Computed values

| formula | system | method | remark | result |
|---|---|---|---|---|
| gaseous SiH2ClSiH2 | - | ωB97M-V//ωB97X-D3(BJ) | not checked against measurements | EA (adiabatic) 2.25 eV |
| gaseous SeOF2 | name: difluorooxoselenium | CCSD(T)//ωB97X-D3(BJ) | - | EA (adiabatic) 1.84 eV |
| gaseous Al(CH2Ph)Cl | name: (benzyl)chloroaluminium | ωB97M-V//ωB97X-D3(BJ) | not checked against measurements | EA (adiabatic) 1.91 eV |
| gaseous GaH3(PMe3) | name: trihydrido(trimethylphosphine)gallium | PBE0-D3(BJ)//ωB97X-D3(BJ) | not checked against measurements; the ion is at best metastable; a dipole-bound anion wouldn't show in this basis | AEA to a weakly bound anionic complex of fragments -0.45 eV |
| gaseous Si2H6 | name: disilane | r2SCAN-D4//ωB97X-D3(BJ) | not checked against measurements; the ion is at best metastable | EA (adiabatic) -0.35 eV; vertical photodetachment energy of the anion 0.78 eV |
| gaseous B(NMe2)2 | name: bis(dimethylamido)boron | ωB97M-V//ωB97X-D3(BJ) | not checked against measurements; the ion is at best metastable | EA (adiabatic) -0.01 eV; vertical photodetachment energy of the anion 0.29 eV |
| gaseous C3F8 | name: octafluoropropane | ωB97M-V//ωB97X-D3(BJ) | not checked against measurements; the ion is at best metastable | AEA (highly stretched anion) -0.12 eV; VDE (anion optimizes to a highly stretched structure) 3.10 eV |
| gaseous Rh(O)H | name: hydridooxorhodium | B2GP-PLYP-D3(BJ)//ωB97X-D3(BJ) | not checked against measurements; a ground state's spin is unsure | EA (adiabatic) 1.72 eV; vertical photodetachment energy of the anion 2.25 eV |
| gaseous AlH | name: aluminium monohydride | PBE0-D3(BJ)//ωB97X-D3(BJ) | not checked against measurements; more diffuse functions might bind the anion more | EA (adiabatic) 0.33 eV; vertical photodetachment energy of the anion 0.32 eV |
| gaseous TaH2F | name: fluorodihydridotantalum | PBE0-D3(BJ)//ωB97X-D3(BJ) | not checked against measurements; a ground state's spin is unsure | EA (adiabatic) 0.71 eV; vertical photodetachment energy of the anion 1.08 eV |
| gaseous SiCl(SMe2) | name: chloro(dimethyl sulfide)silicon | ωB97M-V//ωB97X-D3(BJ) | not checked against measurements; a ground state's spin is unsure | EA (adiabatic) 0.64 eV |
| gaseous Hf(OMe)4(PH3) | name: tetramethoxo(phosphine)hafnium | r2SCAN-D4//ωB97X-D3(BJ) | not checked against measurements; the ion is at best metastable | EA (adiabatic) -0.19 eV; vertical photodetachment energy of the anion 0.94 eV |
| gaseous Hf(NEtMe)4 | name: tetrakis(ethylmethylamido)hafnium (TEMAH) | B2GP-PLYP-D3(BJ)//ωB97X-D3(BJ) | not checked against measurements; more diffuse functions might bind the anion more; the ion is at best metastable | EA (adiabatic) -0.84 eV; vertical photodetachment energy of the anion 0.09 eV |
| gaseous CoH2Cl | name: chlorodihydridocobalt | ωB97M-V//ωB97X-D3(BJ) | not checked against measurements; unsure, as CCSD(T) disagrees; a ground state's spin is unsure; a species has a lower, rearranged form | EA (adiabatic) 3.43 eV |
| gaseous InMe3(NMe3) | name: trimethyl(trimethylamine)indium | ωB97M-V//ωB97X-D3(BJ) | not checked against measurements; the ion is at best metastable; a dipole-bound anion wouldn't show in this basis | AEA to a weakly bound anionic complex of fragments -0.48 eV |
| gaseous C6HF4 (SMILES Fc1[c]cc(F)c(F)c1F) | - | ωB97M-V//ωB97X-D3(BJ) | not checked against measurements | EA (adiabatic) 2.53 eV |